CaF2 (space group Fm-3m), interstitial Cu, in the lowest form on its migration path by HSE (remark: a rival form or path lies close; not checked against measurements) -> ΔV_rel (q = +2, E_F = E_V) 21.2 Å³, relaxation volume in charge state +2 with the Fermi level at the conduction band minimum 45.6 Å³
a-In-Ga-O (cation ratio In:Ga = 2:1), Ga atom (with a share of the trapped electrons; neighbours O at 1.85, 1.87 and 1.92 Å; nearest metal In at 2.68 Å; 1.71 Å from the defect) at an O vacancy (charge 0; the missing O was bonded to 2 In and 2 Ga; nearest metals In at 1.7 Å, Ga at 1.7 Å, In at 2.1 Å, Ga at 2.9 Å and Ga at 3.6 Å) by r²SCAN (remark: a learned potential made the glass; includes a lasting rearrangement of the glass) -> gain ΔN_s in sphere-integrated s-state occupation, referenced to the same atom in the defect-free system 0.06